crystal  symmetry  functional  orbital-resolved DOS at E_F for Ni 3d (eV⁻¹ per Ni atom)  orbital-resolved DOS at E_F for Co 3d (eV⁻¹ per Co atom)  orbital-resolved DOS at E_F for Te 5s (eV⁻¹ per Te atom)  orbital-resolved DOS at E_F for Te 5p (eV⁻¹ per Te atom)
NiCo₂Te₄  #12  r2SCAN meta-GGA  0.58  0.39  0.019  0.25